## transition state of the gas-phase ligand metathesis of BCl(CH<sub>3</sub>)<sub>2</sub> with Al(CH<sub>3</sub>)<sub>3</sub> yielding B(CH<sub>3</sub>)<sub>3</sub> and Al(CH<sub>3</sub>)<sub>2</sub>Cl, on the singlet surface
ωB97X-D3(BJ) results
B-Cl distance (breaking bond): 1.87 Å
B-Cl Mayer bond order (breaking bond): 0.94
Al-C distance (breaking bond): 2.00 Å
Al-C Mayer bond order (breaking bond): 0.89
B-C distance (forming bond): 2.49 Å
B-C Mayer bond order (forming bond): 0.20

## intermediate in the gas-phase ligand metathesis WH(O)2Cl + BH3 → WH2(O)2 + BH2Cl, singlet, whose only reacting bonds are the old W-Cl and the new W-H, off the path
ωB97X-D3(BJ) results
B-Cl distance (bond that the reaction forms): 4.60 Å
B-Cl Mayer bond order (bond that the reaction forms): 0.00

## the transition state of the gas-phase addition CrO2Cl2 + BCl3 → CrO(BCl2O)Cl3, singlet path, step 1 of 2
ωB97X-D3(BJ) results
B-Cl distance (bond that the reaction breaks): 2.00 Å
B-Cl Mayer bond order (bond that the reaction breaks): 0.68
Cr-Cl distance (bond that the reaction forms): 2.41 Å
Cr-Cl Mayer bond order (bond that the reaction forms): 0.74
B-O distance (bond that the reaction forms): 1.48 Å
B-O Mayer bond order (bond that the reaction forms): 0.83

## the gas-phase ligand exchange RhCl3 + BBr3 → RhBrCl2 + BBr2Cl
ωB97X-D3(BJ) results
B-Cl distance (new bond in the second product): 1.73 Å
B-Cl Mayer bond order (new bond in the second product): 1.36
Hirshfeld charge on the B in the second product: 0.11 e

## transition state of the gas-phase addition Nb((CH3)3CN)(N(CH3)2)3 + BCl3 → Nb(BCl2NC(CH3)3)(N(CH3)2)3Cl, step 1 of the 2-step path with 2S+1 = 1
ωB97X-D3(BJ) results
B-Cl distance (bond that the reaction breaks): 1.76 Å
B-Cl Mayer bond order (bond that the reaction breaks): 1.19
Nb-Cl distance (bond that the reaction forms): 3.26 Å
Nb-Cl Mayer bond order (bond that the reaction forms): 0.16
B-N distance (bond that the reaction forms): 2.65 Å
B-N Mayer bond order (bond that the reaction forms): 0.11

## the transition state of the gas-phase ligand exchange GeH3Cl + BH3 → GeH4 + BH2Cl, singlet path
ωB97X-D3(BJ) results
B-Cl distance (forming bond): 1.97 Å
B-Cl Mayer bond order (forming bond): 0.76